P6/mmm BaAg5(11-21) on R-3c Ti2O3(01-12) by r2SCAN+rVV10 → work of separation 1.16 J/m², shortest distance across 2.58 Å, contact potential 0.363 eV
double-layer InOBr by r2SCAN+rVV10 → work of separation 0.221 J/m², shear stiffness 14.8 GPa/nm, gap between the layers' outermost nuclei 2.78 Å